We ran r2SCAN, for the best-conducting or the mean polarisation on Sc3SeS3 (space group Cm) (wavelength: 1000, thickness: 10) (remark: above a zero of ε1 at 0.83 eV that is too damped to count) and found that its energy of the lowest-lying plasmon mode for the most conducting or the mean polarization is 18.72 eV.
When Li4CuZnSi2 (space group P-6m2) is calculated with r2SCAN, for the best-conducting or the mean polarisation (remark: above a zero of ε1 at 1.88 eV that is too damped to count), the energy of the lowest-lying plasmon mode for the most conducting or the mean polarization is 13.96 eV.
When La2AlI3 (space group P-3m1) is calculated with r2SCAN, for the best-conducting or the mean polarisation (remark: above a zero of ε1 at 0.51 eV that is too damped to count), the energy of the lowest-lying plasmon mode for the most conducting or the mean polarization is 14.36 eV.
We ran r2SCAN, for the best-conducting or the mean polarisation on Ca4ZrN3 (space group P21/m) (wavelength: 633, thickness: 10) and found that its energy of the lowest-lying plasmon mode for the most conducting or the mean polarization is 1.68 eV.
When Dy3NiGe2 (space group Pnma) is calculated with r2SCAN, for the best-conducting or the mean polarisation (remark: above a zero of ε1 at 0.47 eV that is too damped to count), the energy of the lowest-lying plasmon mode for the most conducting or the mean polarization is 14.98 eV.
We ran r2SCAN, for the best-conducting or the mean polarisation on Cu4AlS5 (space group I-4) and found that its energy of the lowest-lying plasmon mode for the most conducting or the mean polarization is 2.10 eV.
When Ti2NbRe (space group Fm-3m) is calculated with r2SCAN, for the best-conducting or the mean polarisation (remark: above a zero of ε1 at 1.88 eV that is too damped to count), the energy of the lowest-lying plasmon mode for the most conducting or the mean polarization is 10.53 eV.
When Rb3AgAu3 (space group Cmcm) is calculated with r2SCAN, for the best-conducting or the mean polarisation (remark: above a zero of ε1 at 3.26 eV that is too damped to count), the energy of the lowest-lying plasmon mode for the most conducting or the mean polarization is 6.93 eV.
When La2NiCu3Si4 (space group P-4m2) is calculated with r2SCAN, for the best-conducting or the mean polarisation (remark: above a zero of ε1 at 1.32 eV that is too damped to count), the energy of the lowest-lying plasmon mode for the most conducting or the mean polarization is 15.10 eV.
We ran r2SCAN+rVV10, for the best-conducting or the mean polarisation on SnSbAs (space group P4/nmm) (remark: above a zero of ε1 at 5.54 eV that is too damped to count) and found that its energy of the lowest-lying plasmon mode for the most conducting or the mean polarization is 15.90 eV.
When Ba2Pb5Te2 (space group P4/nmm) is calculated with r2SCAN, for the best-conducting or the mean polarisation, the energy of the lowest-lying plasmon mode for the most conducting or the mean polarization is 11.00 eV.
When ScNiC2 (space group P4/nmm) (wavelength: 633, thickness: 10) is calculated with r2SCAN, for the best-conducting or the mean polarisation (remark: above a zero of ε1 at 0.88 eV that is too damped to count), the energy of the lowest-lying plasmon mode for the most conducting or the mean polarization is 14.05 eV.
We ran r2SCAN+rVV10, for the best-conducting or the mean polarisation on LaSb9As (space group P4/nmm) (remark: above a zero of ε1 at 5.39 eV that is too damped to count) and found that its energy of the lowest-lying plasmon mode for the most conducting or the mean polarization is 15.95 eV.
When Nb2WO6 (space group P42/mnm) is calculated with r2SCAN, for the best-conducting or the mean polarisation, the energy of the lowest-lying plasmon mode for the most conducting or the mean polarization is 3.41 eV.
We ran r2SCAN, for the best-conducting or the mean polarisation on Li16Cu5Al11 (space group F-43m) (remark: above a zero of ε1 at 2.05 eV that is too damped to count) and found that its energy of the lowest-lying plasmon mode for the most conducting or the mean polarization is 13.48 eV.
When Li22Cu7Ge7Te4 (space group R3m) is calculated with r2SCAN+rVV10, for the best-conducting or the mean polarisation, the energy of the lowest-lying plasmon mode for the most conducting or the mean polarization is 2.04 eV.